Computed values

ScHfN2 (#194); HSE06; formation energy -1.91 eV atom⁻¹
Li2SiS3 (#9); r2SCAN+D3(BJ)-ATM (remark: doubtful: it includes the strain energy of another functional's geometry); formation energy -1.27 eV atom⁻¹
MgLu2Al7 (P-4m2); r2SCAN+D3(BJ)-ATM; formation energy -0.17 eV atom⁻¹
In2AlSb3 (#8); LDA (remark: doubtful: it includes the strain energy of another functional's geometry); formation energy 0.00 eV atom⁻¹